Computed values

VZnSiO<sub>5</sub> (P-1)
functional: r2SCAN+U
valence band effective density of states N<sub>v</sub> at 300 K: 3e+20 cm⁻³
spacing between the uppermost valence band and the next one of like spin: 0.02 eV
splitting between the highest spin-up and highest spin-down valence states: 1.28 eV

C<sub>22</sub>H<sub>18</sub>N<sub>4</sub>O<sub>2</sub> (P-1)
functional: r2SCAN+rVV10
nearest-neighbour H–O distance: 1.00 angstrom
nearest-neighbour C–H distance: 1.08 angstrom
nearest-neighbour C–N distance: 1.31 angstrom
nearest-neighbour C–O distance: 1.36 angstrom

BiCo<sub>6</sub>La<sub>12</sub> (Im-3)
functional: r2SCAN
plasma frequency: 1.93 eV
Fermi-surface rms average of v<sub>F</sub>: 2.64 ×10⁵ m/s
resistivity–mean free path product (ρλ): 37.3 ×10⁻¹⁶ Ω m²
spin polarization of the current: 10 %

TlCdMgEu (F-43m)
functional: r2SCAN
6s-projected electron count per Tl site in the occupied bands: 1.4
E<sub>F</sub>-referenced center of mass of the occupied Tl 6s partial DOS: -6.88 eV
6p-projected electron count per Tl site in the occupied bands: 2.7
E<sub>F</sub>-referenced center of mass of the occupied Tl 6p partial DOS: -2.01 eV

YTe<sub>2</sub> (P4/nmm)
functional: r2SCAN+rVV10
reflectance at a wavelength of 450 nm: 38 %
reflectance at a wavelength of 550 nm: 26 %
reflectance at a wavelength of 633 nm: 29 %
reflectance at a wavelength of 650 nm: 31 %

Sn<sub>4</sub>Pd<sub>3</sub>IrSc<sub>2</sub> (P-4m2)
functional: r2SCAN
density of electronic states at ε<sub>F</sub>: 0.62 per eV per atom

CsRbHgCl4 (P21/m)
functional: r2SCAN+rVV10
E(VB) − E(VB−1): 0.02 eV

HfNpNa<sub>2</sub>N<sub>4</sub> (P2/m)
functional: r2SCAN
formation enthalpy: -1.23 eV per atom

Ti3NiGa2N (Fd-3m)
functional: r2SCAN
net magnetization: 0.00 μB per atom

UTl<sub>4</sub>Se<sub>5</sub> (I4/m)
functional: r2SCAN+rVV10
V<sub>zz</sub>(Tl): -6.45 ×10²¹ V/m²
EFG asymmetry parameter η at the Tl site: 0.60

Y3HfIr4 (P4/mmm)
functional: r2SCAN
bare Drude plasma energy: 4.18 eV
lowest unscreened intraband plasma energy over electric-field directions: 3.26 eV
position of the lowest plasmon resonance: 13.20 eV
−ε′/ε″ (633 nm): 0.50
total solar absorptance of an opaque surface: 39 %
visible light transmittance of a 10 nm film: 41 %

TaTlKBr<sub>6</sub> (P-31c)
functional: r2SCAN+rVV10
unsigned quadrupole coupling constant (QCC) of Br: 142 MHz
max. NQR freq. (Br): 75.4 MHz

CuRh<sub>3</sub>Y<sub>4</sub> (P4/mmm)
functional: r2SCAN
mean Y Bader volume: 15.0 Å³
mean Rh Bader volume: 26.5 Å³
mean Cu Bader volume: 21.7 Å³

AlInBa<sub>2</sub>Te<sub>5</sub> (Cmc2<sub>1</sub>)
functional: r2SCAN+rVV10 shifted to the HSE06 gap
refractive index along the a axis at 589 nm: 3.32
real part of the refractive index for E ∥ b at 589 nm: 3.14
refractive index n<sub>c</sub> at 589 nm: 2.92

Cr<sub>3</sub>Zn<sub>2</sub>O<sub>8</sub> (P6<sub>3</sub>mc)
functional: r2SCAN+U
mean Zn Bader volume: 9.6 Å³
mean Cr Bader volume: 6.9 Å³
mean O Bader volume: 11.9 Å³

RbTl5Br6 (C2/m)
functional: r2SCAN+rVV10
occupied Br 4p band center relative to the valence band maximum: -1.80 eV

Fe<sub>2</sub>VB<sub>4</sub> (Immm)
functional: r2SCAN
resistivity–mean free path product along the worst axis: 28.1 ×10⁻¹⁶ Ω m²

PtSrKO<sub>3</sub> (C2/m)
functional: HSE06
max abs(m) in Pt atomic spheres: 0.42 Bohr magnetons
max abs(m) in O atomic spheres: 0.26 Bohr magnetons

PdAl2 (I4/mmm)
functional: r2SCAN
perceptual lightness L*: 77
CIELAB a*: 3
CIE 1976 b* coordinate: -3
chroma C*: 5

HgCuSI (Pna2<sub>1</sub>)
functional: r2SCAN+rVV10 shifted to the HSE06 gap
theoretical onset energy in excess of the band gap E<sub>g</sub>: 0.07 eV
direct absorption edge (α = 10 μm⁻¹): 2.66 eV
linear absorption coefficient (direct transitions, 589 nm): 3.5 per μm
ideal solar cell efficiency for a 0.5 μm thick absorber with direct absorption only: 24.8 %

LiSr3In2 (P-3m1)
functional: r2SCAN
V<sub>zz</sub>(Li): -0.01 ×10²¹ V/m²

TiMnS<sub>4</sub> (P2/m)
functional: r2SCAN+rVV10
nearest-neighbour Mn–S distance: 2.35 angstrom
nearest-neighbour Ti–S distance: 2.41 angstrom

CrGaCuO<sub>4</sub> (P4<sub>1</sub>22)
functional: r2SCAN+U
formation enthalpy: -1.83 eV per atom

SnGaCuNiLa (P4/nmm)
functional: r2SCAN
mean Bader charge on lanthanum atoms: 1.53 e
mean Bader charge on nickel atoms: -0.69 e
mean Bader charge on copper atoms: -0.45 e
mean Bader charge on gallium atoms: -0.31 e
mean Bader charge on tin atoms: -0.08 e